DFT results

[GGA-PBE] Y6O8Cl (space group P-1, #2), pair in the middle configuration: unit-cell edge length a = 7.158 Å, lattice parameter b = 7.318 Å, unit cell dimension c = 9.622 Å, shortest Cl–Cl distance = 3.659 Å
[PET-OMat-S+D3(BJ) (machine-learned potential)] LuBiAl2O6 (space group R3), Ge substituting for Bi, 1 in 4: substitution energy E_sub = 1.2 eV
[DFT-LDA] Ti2VC3 (space group Immm) (remark: doubtful: it includes the strain energy of another functional's geometry): E_f = -0.9 eV per atom
[DFT-LDA] AlB5N6 (space group Cm, #8), carbon-for-nitrogen substitution (site 3 of 6), 1 out of 24: substitution energy E_sub = 4.6 eV
[GGA-PBE] SrIn2As2 (strontium indium arsenide) (space group P63/mmc, #194), (11-20) slab, slab thickness = 8.6 Å: ionization energy = 3.6 eV
[DFT-LDA] InScGaN3 (space group Cm) (remark: doubtful: it includes the strain energy of another functional's geometry): ΔH_mix relative to InGa2N3 (Cm) and InSc2N3 (Cm) = 65.14 meV per atom
[DFT-LDA] Si2CGe (space group R3m, #160), neutral carbon vacancy, 28 atoms per supercell: density of states N(E) averaged over approximately E_F ± 0.4 eV = 0.178 states/eV per atom
[GGA-PBE] In2CS(11-20) surface (space group R3m, #160), slab thickness = 3.8 Å: surface energy γ = 0.6 J/m²